First-principles data

(0 0 1)-oriented Pd2Te surface in No. 62 / r²SCAN / surface energy σ 0.54 J m⁻²
(0 2 1)-oriented Ag2S surface in No. 63 / r²SCAN (remark: perhaps lowered by a distortion) / surface energy σ 0.31 J m⁻²
(0001)-oriented Fe5N2Ti6V surface in No. 166 / r²SCAN / surface energy σ 2.21 J m⁻²
cubic BAs in F-43m, (110) surface / r²SCAN / surface energy σ 1.60 J m⁻²
(0 4 1)-oriented B2LaNi2Rh5 surface in No. 65 / PBEsol / surface energy σ 1.86 J m⁻²
(0 1 1)-oriented Br4KTl surface in No. 52 / r2SCAN+rVV10 / surface energy σ 0.17 J m⁻²
(0 0 1)-oriented ZnGe2(NH3)2(CH3)2SeS3 surface in No. 1 / r²SCAN / surface energy σ 0.13 J m⁻²
(0 0 1)-oriented CFe6Ta2 surface in No. 139 / r²SCAN / surface energy σ 2.05 J m⁻²
(0 2 1)-oriented Mg3Mn3Ni2O8 surface in No. 21 / r2SCAN+U / surface energy σ 1.32 J m⁻²
(2 1 0)-oriented AlW3 surface in No. 223 / r²SCAN / surface energy σ 3.22 J m⁻²
HfMnGe in P-62m, (11-21) surface / r²SCAN / surface energy σ 1.79 J m⁻²
(1 1 1)-oriented Ag8F32K5Sc surface in No. 89 / r²SCAN (remark: may be polar) / surface energy σ 0.35 J m⁻²